| compound | space group | method | result |
|---|---|---|---|
| orthorhombic YTeCl | No. 59 | r²SCAN+rVV10 | average net Bader charge per Y atom 1.98 e; average net Bader charge per Te atom -1.22 e; average net Bader charge per Cl atom -0.76 e |
| monoclinic Pd₃Mg₂P₂ | No. 12 | DFT (r2SCAN) | average net Bader charge per Mg atom 1.64 e; average net Bader charge per Pd atom -0.56 e; average net Bader charge per P atom -0.80 e |
| Dy5Co2B6 | R-3m | DFT (r2SCAN) | average net Bader charge per Dy atom 1.00 e; average net Bader charge per Co atom -0.67 e; average net Bader charge per B atom -0.54 e |
| rhombohedral ZrBi₃K₃S₈ | No. 166 | r²SCAN+rVV10 | average net Bader charge per K atom 0.82 e; average net Bader charge per Bi atom 1.40 e; average net Bader charge per Zr atom 2.21 e; average net Bader charge per S atom -1.11 e |
| hilgardite-type Sr₂B₅O₉Cl | - | DFT (r2SCAN) | average net Bader charge per Sr atom 1.68 e; average net Bader charge per B atom 2.43 e; average net Bader charge per O atom -1.64 e; average net Bader charge per Cl atom -0.82 e |
| rhombohedral Al₃ZnLa₄ | No. 166 | DFT (r2SCAN) | average net Bader charge per La atom 1.11 e; average net Bader charge per Zn atom -0.93 e; average net Bader charge per Al atom -1.17 e |
| rhombohedral Al₂Au₄CuLa | No. 166 | DFT (r2SCAN) | average net Bader charge per La atom 1.70 e; average net Bader charge per Cu atom 0.31 e; average net Bader charge per Au atom -1.36 e; average net Bader charge per Al atom 1.72 e |
| monoclinic Sn₂In₈Pd | No. 12 | DFT (r2SCAN) | average net Bader charge per Pd atom -0.79 e; average net Bader charge per In atom 0.17 e; average net Bader charge per Sn atom -0.30 e |
| monoclinic Zn₂RhBa₂ | No. 12 | DFT (r2SCAN) | average net Bader charge per Ba atom 1.13 e; average net Bader charge per Rh atom -1.24 e; average net Bader charge per Zn atom -0.51 e |
| monoclinic FeNbO₄ (iron(III) niobate) | No. 12 | r²SCAN+U | average net Bader charge per Fe atom 1.97 e; average net Bader charge per Nb atom 2.85 e; average net Bader charge per O atom -1.21 e |
| tetragonal Ga₂Y₂Sr | No. 127 | DFT (r2SCAN) | average net Bader charge per Sr atom 1.02 e; average net Bader charge per Y atom 1.36 e; average net Bader charge per Ga atom -1.87 e |
| monoclinic LaGeSe₃ | No. 14 | r²SCAN+rVV10 | average net Bader charge per La atom 1.89 e; average net Bader charge per Ge atom 0.74 e; average net Bader charge per Se atom -0.88 e |
| BaZn2As2 | P-3m1 | DFT (r2SCAN) | average net Bader charge per Ba atom 1.31 e; average net Bader charge per Zn atom 0.55 e; average net Bader charge per As atom -1.20 e |
| SrSi(BO3)2 | R-3 | DFT (r2SCAN) | average net Bader charge per Sr atom 1.69 e; average net Bader charge per Si atom 3.36 e; average net Bader charge per B atom 2.42 e; average net Bader charge per O atom -1.65 e |
| orthorhombic Pd₂RuSc₃Ge₃ | No. 38 | DFT (r2SCAN) | average net Bader charge per Sc atom 1.60 e; average net Bader charge per Ru atom -0.77 e; average net Bader charge per Pd atom -0.82 e; average net Bader charge per Ge atom -0.79 e |
| V2RuPt8 | C2/m | DFT (r2SCAN) | average net Bader charge per V atom 1.37 e; average net Bader charge per Ru atom 0.50 e; average net Bader charge per Pt atom -0.41 e |
| K2HI2O6Cl | Pca21 | DFT (r2SCAN) | average net Bader charge per K atom 0.88 e; average net Bader charge per H atom 0.65 e; average net Bader charge per I atom 2.64 e; average net Bader charge per Cl atom -0.74 e; average net Bader charge per O atom -1.16 e |
| Na2Sr3NpO6 | C2/m | r²SCAN+U | average net Bader charge per Na atom 0.86 e; average net Bader charge per Sr atom 1.53 e; average net Bader charge per Np atom 2.41 e; average net Bader charge per O atom -1.45 e |
| orthorhombic CuGdPbSe₃ | No. 63 | r²SCAN+rVV10 | average net Bader charge per Pb atom 1.06 e; average net Bader charge per Gd atom 1.81 e; average net Bader charge per Cu atom 0.29 e; average net Bader charge per Se atom -1.05 e |
| tetragonal Sc₂Ce₂Si₂O | No. 139 | DFT (r2SCAN) | average net Bader charge per Ce atom 1.27 e; average net Bader charge per Sc atom 1.57 e; average net Bader charge per Si atom -2.10 e; average net Bader charge per O atom -1.48 e |
| orthorhombic AuTiZrN | No. 63 | DFT (r2SCAN) | average net Bader charge per Zr atom 1.75 e; average net Bader charge per Ti atom 1.49 e; average net Bader charge per Au atom -1.28 e; average net Bader charge per N atom -1.96 e |
| hexagonal Cu₉Mg₂Dy | No. 194 | DFT (r2SCAN) | average net Bader charge per Dy atom 1.60 e; average net Bader charge per Mg atom 1.55 e; average net Bader charge per Cu atom -0.52 e |
| tetragonal Bi₃Sr₄Ba₂O₂ | No. 139 | r²SCAN+rVV10 | average net Bader charge per Ba atom 1.31 e; average net Bader charge per Sr atom 1.41 e; average net Bader charge per Bi atom -1.74 e; average net Bader charge per O atom -1.52 e |
| triclinic RuBiO₅ | No. 1 | r²SCAN+rVV10 | average net Bader charge per Bi atom 2.15 e; average net Bader charge per Ru atom 2.26 e; average net Bader charge per O atom -0.88 e |